{"compound": "Fr2LiGaF6", "space_group": "P-3m1, No. 164", "method": "r2SCAN shifted to the HSE06 gap", "RI at 589 nm (polarization ⊥ c)": 1.52, "refractive index at 589 nm for light polarized along c": 1.53}
{"compound": "Tl3UBr2Cl6", "space_group": "C2/m, No. 12", "method": "r2SCAN+rVV10 shifted to the HSE06 gap", "refractive index at 589 nm for light polarized along b": 1.71, "refractive index at 589 nm nearly normal to the ab plane": 1.80, "589 nm refractive index along an indicatrix axis inclined at 10° to a": 2.10}
{"compound": "Ba2SrPbSe4", "space_group": "P2/m", "method": "r2SCAN shifted to the HSE06 gap+SOC", "589 nm refractive index along an indicatrix axis inclined at 4° to a": 2.74, "refractive index at 589 nm nearly normal to the ab plane": 2.77, "refractive index at 589 nm for light polarized along b": 2.83}
{"compound": "C18H15NO5", "space_group": "Cc, No. 9", "method": "r2SCAN+rVV10 shifted to the HSE06 gap", "refractive index at 589 nm for light polarized along c": 1.64, "refractive index at 589 nm for light polarized along b": 1.73, "refractive index at 589 nm normal to the bc plane": 1.87}
{"compound": "Y2UO6", "space_group": "Immm, No. 71", "method": "r2SCAN shifted to the HSE06 gap", "refractive index along the a axis at 589 nm": 2.35, "refractive index at 589 nm for light polarized along b": 2.33, "refractive index at 589 nm for light polarized along c": 2.38}
{"compound": "C8H10Br3Cu2NO2", "space_group": "P-1, No. 2", "method": "r2SCAN+rVV10 shifted to the HSE06 gap", "refractive index at 589 nm in a direction 45° from the b axis": 1.80, "589 nm refractive index along an indicatrix axis inclined at 5° to a": 1.96, "refractive index at 589 nm in a direction 46° from the b axis": 2.00}
{"compound": "C5H6OS", "space_group": "P21/c, No. 14", "method": "r2SCAN+rVV10 shifted to the HSE06 gap", "refractive index at 589 nm for light polarized along b": 1.74, "n at 589 nm along the indicatrix axis 24° from the crystallographic c axis": 1.78, "589 nm refractive index along an indicatrix axis inclined at 40° to a": 1.91}
{"compound": "FrCrTe2", "space_group": "R3m", "method": "r2SCAN+rVV10 shifted to the HSE06 gap", "RI at 589 nm (polarization ⊥ c)": 3.12, "refractive index at 589 nm for light polarized along c": 3.40}
{"compound": "NaTbP2S6", "space_group": "P-1, No. 2", "method": "r2SCAN shifted to the HSE06 gap", "refractive index at 589 nm in a direction 48° from the b axis": 2.28, "589 nm refractive index along an indicatrix axis inclined at 38° to a": 2.37, "n at 589 nm along the indicatrix axis 37° from the crystallographic c axis": 2.50}
{"compound": "SrBiCuS3", "space_group": "Cmcm, No. 63", "method": "r2SCAN shifted to the HSE06 gap+SOC", "refractive index along the a axis at 589 nm": 3.45, "refractive index at 589 nm for light polarized along b": 3.27, "refractive index at 589 nm for light polarized along c": 4.03}
{"compound": "FrAmF6", "space_group": "R-3", "method": "r2SCAN shifted to the HSE06 gap", "RI at 589 nm (polarization ⊥ c)": 1.60, "refractive index at 589 nm for light polarized along c": 1.62}
{"compound": "Na2Mo2O5(SeO3)2", "space_group": "C2/c, No. 15", "method": "r2SCAN shifted to the HSE06 gap", "refractive index at 589 nm for light polarized along b": 2.01, "refractive index at 589 nm for light polarized almost perpendicular to the bc plane": 2.08, "n at 589 nm along the indicatrix axis 5° from the crystallographic c axis": 2.20}
{"compound": "LiSO3Br", "space_group": "C2/m, No. 12", "method": "r2SCAN+rVV10 shifted to the HSE06 gap", "refractive index at 589 nm for light polarized almost perpendicular to the bc plane": 1.59, "refractive index at 589 nm for light polarized along b": 1.61, "n at 589 nm along the indicatrix axis 4° from the crystallographic c axis": 1.83}
{"compound": "LiLaSe2", "space_group": "R-3m, No. 166", "method": "r2SCAN+rVV10 shifted to the HSE06 gap", "RI at 589 nm (polarization ⊥ c)": 2.69, "refractive index at 589 nm for light polarized along c": 2.59}
{"compound": "CrIrBr6", "space_group": "C2, No. 5", "method": "r2SCAN+U+rVV10 shifted to the HSE06 gap", "refractive index at 589 nm nearly normal to the ab plane": 2.33, "refractive index at 589 nm for light polarized along b": 2.51, "589 nm refractive index along an indicatrix axis inclined at 3° to a": 2.52}
{"compound": "CsCuPaSe3", "space_group": "Cmcm, No. 63", "method": "r2SCAN+rVV10 shifted to the HSE06 gap", "refractive index along the a axis at 589 nm": 2.59, "refractive index at 589 nm for light polarized along b": 2.30, "refractive index at 589 nm for light polarized along c": 2.66}